We ran DD-PBE0 on HSE06 geometries on La on Zr's site next to La on Zr's site in HfZrO4 in Pc (polar orthorhombic phase, Hf and Zr in alternate (001) planes, charge -1, spin 1/2, about C1 symmetry, nucleus: Zr with 7 O at 2.02 to 2.28 Å, 2.12 Å from the atom with the most spin) (remark: this charge is never the stable one; the isotropic part lacks core polarization) and found that its axial hyperfine parameter b of ⁹¹Zr (defined by A∥ = a + 2b) is -0.71 MHz.

When Cl on O's site next to N on O's site in monoclinic ZrO2 in P21/c (charge +3, spin 1/2, on the O site with 3 Zr at a mean 2.09 Å and the O site with 3 Zr at a mean 2.09 Å, about C1 symmetry, nucleus: Zr with 7 O at 2.03 to 2.28 Å, 3.1 Å from the atom with the most spin) is calculated with DD-PBE0 on HSE06 geometries (remark: the isotropic part lacks core polarization), the axial hyperfine parameter b of ⁹¹Zr (defined by A∥ = a + 2b) is -3.08 MHz.